When the etch step *PdBr + *Br → PdBr2(g) (the Pd is an adatom, and takes Br from the terrace) on Pd(111) with its terrace covered by 3.8 Br per nm² (1.05 nm² supercell) is calculated with r2SCAN+rVV10 (remark: r2SCAN+rVV10's magnetism here may be an artefact; the saddle may be that of another motion), the interatomic Pd-Br distance in the activated complex (bond made by the reaction) is 3.71 Å, the Pd–Br separation at the saddle point (shortest of 3 bonds broken in the reaction) is 2.51 Å, the length of the longest of 3 scissile Pd-Br bonds in the transition-state geometry is 3.01 Å and the lower bound on the imaginary frequency of the transition state is 44 1/cm.